Crystal; Symmetry; System; Functional; Remark; Result
PbTe4Zn2; I-42m, No. 121; at the lattice parameters of Zn2GeTe4; HSE06; -; calculated band gap 0.00 eV
IrCoAl2; P4/mmm; +1% biaxial strain in the (001) plane; LDA; -; "density of states within about 0.2 eV of the Fermi level 0.395 states/eV per atom; mean Fermi velocity 3.242 10⁵ m/s; largest spin moment on one atom 0.000 μB"
Ca3Mg4Sr; P4/mmm, No. 123; -; r2SCAN; -; bulk modulus 25 GPa
CrPt; P4/mmm, No. 123; -; r2SCAN+SOC; -; net moment 0.00 μB per atom
Cd2OSe; P-4m2, No. 115; -; PBEsol+U; -; volume 21.1 Å³ per atom
BeS3SeZn3; P3m1, No. 156; -; PBEsol; -; mean electron mass 0.19 electron masses
Au2ClF3; P-1, No. 2; -; PBEsol+D3; doubtful: it includes the strain energy of another functional's geometry; energy relative to the C2 order with 50% unlike pairs 4.727 meV/atom
CdO3Pb; R-3, No. 148; at the lattice parameters of CdSnO3; GW (G0W0@r2SCAN); -; calculated band gap 1.14 eV
α-CV2; -; uniaxial [100] strain of +2%; r2SCAN; -; "density of states within about 0.4 eV of the Fermi level 0.604 states/eV per atom; energy relative to the unstrained cell 4.337 meV/atom; uniaxial stress, positive in tension 6.465 GPa"
Cr2GeMo; Ama2, No. 40; -; r2SCAN; -; density of states within about 0.2 eV of the Fermi level 0.667 states/eV per atom
Al4Mn8Ta3Ti; Pm-3m, No. 221; -; BLYP; -; "density of states within about 0.4 eV of the Fermi level 0.733 states/eV per atom; spin polarisation near the Fermi level -79.18 %; largest spin moment on one atom 1.291 μB"
Cd2Fe3Ga; P4/mmm, No. 123; -; PBEsol; -; volume 14.2 Å³ per atom